Simulation summary

## orthorhombic YPt3O6 (Cmmm)
GGA-PBEsol results
ΔEf: -1.28 eV per atom

## orthorhombic SnBiPS (Pmn2_1)
r²SCAN+rVV10 results
ΔEf: -0.19 eV per atom

## hexagonal Sr9O7 (P-6m2)
r²SCAN+rVV10 results
ΔEf: -2.58 eV per atom

## Sb2SeS2 (Pnma)
r²SCAN+rVV10 results
ΔEf: -0.30 eV per atom

## ScC (Immm)
GGA-PBEsol results
ΔEf: -0.36 eV per atom

## CuMg2Se6 (P21/c)
r²SCAN+rVV10 results
ΔEf: -0.67 eV per atom

## hexagonal CaTi3N4 (P6_3/mmc)
r²SCAN results
ΔEf: -1.76 eV per atom

## monoclinic Bi2FeTa3O12 (Pc)
r²SCANh results
ΔEf: -2.45 eV per atom

## hexagonal LiHf3B8 (P6/mmm)
r²SCAN results
ΔEf: -0.81 eV per atom

## monoclinic PbSn2GeTe4 (Cm)
r²SCAN+rVV10 results
ΔEf: -0.26 eV per atom

## cubic CrBe7 (Fm-3m)
r²SCAN results
ΔEf: 0.08 eV per atom

## cubic Na4CaCd12In12 (I-43m)
r²SCAN results
ΔEf: -0.14 eV per atom

## trigonal AlSi3C3N (P3m1), no spin
r²SCAN results
ΔEf: -0.61 eV per atom

## orthorhombic Ba2BeTe3 (Pnma)
r²SCAN results
ΔEf: -1.50 eV per atom

## orthorhombic Ca4MgS5 (Immm)
r²SCAN results
ΔEf: -2.28 eV per atom

## LiScAl2 (P4/mmm)
r²SCAN+rVV10 results
ΔEf: -0.30 eV per atom